First-principles data

Compound, Symmetry, Case, Method, Remark, Formation enthalpy [eV atom⁻¹], lab value
trigonal SbAlPAs, P3m1, -, MACE-MPA-0 (machine-learned potential), doubtful: it relaxed to a cell whose proportions differ from the given one's by over 8%, -0.13, -
InP, P-6m2, -, RPBE, -, 0.18, InP (F-43m): formation enthalpy -88.7 kJ/mol (298 K)
LiBTe2, P3m1, -, DFT-LDA, -, 0.04, -
monoclinic BaPbZr2O6, Cm, -, MACE-MPA-0 (machine-learned potential), -, -2.98, -
tetragonal HfGeZr2S8, P-42m, -, SevenNet-l3i5 (machine-learned potential), -, -1.04, -
trigonal W2Re2S7Se, P3m1, -, PBE+D3(BJ), -, -0.65, -
Mg4CaO5, Immm, -, DFT-LDA, -, -3.06, -
orthorhombic ordered W0.75Mo0.25O3, Pmm2, -, GGA-PBE, doubtful: it includes the strain energy of another functional's geometry, -2.12, -
monoclinic ZrTi3Si3Ge, Pm, -, DFT-LDA, doubtful: it includes the strain energy of another functional's geometry, -0.82, -
ReMoS4, -, 2D form, MACE-MPA-0 (machine-learned potential), -, -0.67, -
Al6Te7, P21/m, -, DFT-LDA, doubtful: it includes the strain energy of another functional's geometry, -0.29, -
tetragonal KBaI3, P4/mbm, -, PET-MAD-S 1.6 (machine-learned potential), -, -1.98, -